Computed values

- VHfTe4 (P-3m1, No. 164), superlattice with 1/1 periodicity: rVV10 near-Fermi-level density of states (DOS, window half-width ≈ 0.4 eV) 0.623 states/eV per atom, near-EF spin polarization 55.72 %, Hill-averaged shear modulus GH 14.50 GPa, VRH Young's modulus 37.91 GPa, C11 60.25 GPa, C12 31.05 GPa
- Ni2IrCoHf2Si6 (R3m, No. 160), superlattice with 1/1 periodicity: r²SCAN near-Fermi-level density of states (DOS, window half-width ≈ 0.4 eV) 0.309 states/eV per atom